{"formula": "tetragonal ordered TiFeRhGa0.5Al0.5", "sg": "P-4m2", "xc": "DFT-HSE06", "remark": "doubtful", "electron effective mass m* [m₀]": 0.54}
{"formula": "monoclinic copper niobate (CuNb2O6)", "sg": "C2/m", "xc": "TASK", "remark": "not the ground state; doubtful", "electron effective mass m* [m₀]": 2.93}
{"formula": "tetragonal Al2BaO6Sn", "sg": "P4/mmm", "case": "4 GPa", "xc": "DFT (LDA)", "near-Fermi-level density of states (DOS, window half-width ≈ 0.2 eV) [states/eV per atom]": 0.211}
{"formula": "monoclinic Ba3Ge2Pb2Zn2", "sg": "Cm", "xc": "MACE-MPA-0 (machine-learned potential)", "VRH shear modulus G [GPa]": 18.10, "Hill-averaged Young's modulus [GPa]": 46.01, "ν_VRH": 0.271, "longitudinal sound speed in the polycrystalline material [km s⁻¹]": 3.003, "aggregate shear-wave velocity VS [km s⁻¹]": 1.683, "Debye temperature (elastic) [K]": 176.0}
{"formula": "tetragonal B2Mo3", "sg": "P4/mbm", "xc": "DFT-r2SCAN", "atomic volume [Å^3/atom]": 11.4}
{"formula": "tetragonal Ag2LiPSe4", "sg": "I-4", "case": "at the lattice parameters of LiAg2SbSe4", "xc": "DFT-HSE06", "theoretical VBM–CBM gap [eV]": 1.72}
{"formula": "beta-Ga2Se3", "sg": "Cc", "case": "+1% uniaxial strain along [010]", "xc": "SevenNet-0 (machine-learned potential)", "elastic strain energy [meV per atom]": 0.277, "σ (uniaxial, tension positive) [GPa]": 0.338}
{"formula": "monoclinic Mg5Sn2", "sg": "C2/m", "case": "at the lattice parameters of In5Sn2", "xc": "DFT-PBEsol", "remark": "doubtful", "near-Fermi-level density of states (DOS, window half-width ≈ 0.2 eV) [states/eV per atom]": 0.421}